Crystal, Symmetry, Functional, Remark, Result
K3AuO(110)/BaSnO3(110) heterojunction, -, r²SCAN+rVV10 with HSE06 band edges, -, band offset VBM(K3AuO) − VBM(BaSnO3) 2.33 eV; band offset CBM(K3AuO) − CBM(BaSnO3) 1.15 eV
wurtzite zinc oxide, "P6_3mc, No. 186", "HSE06 with spin-orbit coupling where it matters, at 300 K", -, HSE06 density-of-states hole mass mdh 2.36 mₑ
Ca2Si(011)/cubic LaAlO3(110) stack, -, r²SCAN+rVV10, -, W_sep 1.08 J/m²; minimum atom–atom distance between film and substrate 2.34 Å; interfacial dipole shift -0.237 eV
TaO2(100)/ferroelectric orthorhombic ZrO2(210) stack, -, r²SCAN+rVV10, -, minimum atom–atom distance between film and substrate 2.00 Å; interfacial dipole shift 1.65 eV
KSmS2(10-14)/MoSe2(0001) stack, -, r²SCAN+rVV10, -, W_sep 0.344 J/m²; minimum atom–atom distance between film and substrate 3.45 Å; interfacial dipole shift -0.162 eV
Cu electrode on a-Al2O3, -, DFT-r2SCAN, a learned potential made the glass, work function Φ of the detached electrode 4.30 eV; unrelaxed work of separation 1.10 J/m²
Pt on amorphous HfO2, -, DFT-r2SCAN, a learned potential made the glass, work function Φ of the detached electrode 5.38 eV; unrelaxed work of separation 1.49 J/m²
Fm-3m Mg2Si(110) on Fm-3m Ar(110), -, r²SCAN+rVV10 with HSE06 band edges, -, band offset VBM(Mg2Si) − VBM(Ar) 6.86 eV; band offset CBM(Mg2Si) − CBM(Ar) -3.01 eV